First-principles data

cubic LiRu$_2$Si [#225] by r²SCAN => root-mean-square band velocity at E$_F$ 6.33 10⁵ m/s
cubic Cs$_2$KSbCl$_6$ [#225] by DD-r²SCANH with spin-orbit coupling => calculated E$_g$ 5.54 eV
tetragonal Pd$_2$CuIn [#139] by PBEsol => ΔH$_f$ -0.42 eV atom⁻¹
monoclinic GeF$_3$ [#4] by PBE0 => net spin moment 0.00 μB/atom